Simulation summary

- KVO2(SO4) [P212121]: DFT-r2SCAN electrons per atom (filled shells, O 2p) 4.8, band centre from the valence band top (filled shells, O 2p) -2.50 eV
- VScLa2O6 [#14]: r2SCAN+U electrons per atom (filled shells, V 3d) 3.1, band centre from the valence band top (filled shells, V 3d) -2.27 eV, electrons per atom (filled shells, O 2p) 4.9, band centre from the valence band top (filled shells, O 2p) -3.74 eV